According to r²SCAN, the Zn–a-Al2O3 interface (remark: a learned potential made the glass; this method failed a lab check: effective work function on HfO₂) has an effective workfunction Φ_eff of 3.898 eV.

According to r²SCAN, largely disordered CuNb on amorphous HfO2 with 2 O/nm² between them (remark: a learned potential made the glass; this method failed its lab check) has an effective workfunction Φ_eff of 4.092 eV.